crystal & space group & case & functional & work function [eV] \\
\hline
Ti4TaN4 & I4/m & (101) surface, ending in Ti over N and Ti & r2SCAN & 3.05 \\